Simulation summary

transition-state theory on rev-vdW-DF2//r2SCAN+rVV10 predicts that MoO2Cl2 adsorbed on a full inhibitor layer of bis(dimethylamino)dimethylsilane (bound by SiMe2(NMe2)2 + H* → SiC4H12N* + C2H7N; 1.7 per nm²) on amorphous HfO2 with 6.7 OH per nm² (1.19 nm² cell, gas at 10 Pa) (remark: not checked against measurements; one patch of a glass that a learned potential made; with estimated vibrations) has a base-10 logarithm of the equilibrium fractional coverage of the intact adsorbate at 400 °C, without reactions of -4.0.
transition-state theory on r2SCAN+rVV10 predicts that the reaction Ru(tmm)(CO)3 → Ru(tmm)(CO)2* + CO* (Ru(tmm)(CO)3 = tricarbonyl(trimethylenemethane)ruthenium) at a full inhibitor layer of isopropanol (bound by iPrOH → C3H7O* + ½ H2; 5.0 per nm²) on pristine TiN(100) (at a gas pressure of 10 Pa, in a 1.78 nm² simulation cell) (remark: not checked against measurements; the product can fall back, so it assumes a further step that takes 1 s; with estimated vibrations) has a common logarithm of the net per-site reaction rate in s⁻¹ at 150 °C, competition from other reactions ignored of -25.2, a common logarithm of the net per-site reaction rate in s⁻¹ at 250 °C, competition from other reactions ignored of -21.0 and a common logarithm of the net per-site reaction rate in s⁻¹ at 350 °C, competition from other reactions ignored of -19.3.
transition-state theory on rev-vdW-DF2//r2SCAN+rVV10 predicts that the reaction CCTBA → Co2(CO)5(C6H10)* + CO (CCTBA = dicobalt hexacarbonyl tert-butylacetylene) at a full inhibitor layer of (dimethylamino)trimethylsilane (bound by SiMe3(NMe2) + H* → SiC3H9* + C2H7N; 0.7 per nm²) on methylated amorphous SiO2 as a model for SiOCH, with 2.8 Si–CH3 nm⁻² and 1.4 OH nm⁻² (at a gas pressure of 10 Pa, in a 1.45 nm² simulation cell) (remark: not checked against measurements; its electronic state is in doubt; one patch of a glass that a learned potential made; the slab may have a lower form; with estimated vibrations) has a log10(k_−1/s⁻¹) for the reverse step at 250 °C of 7.4.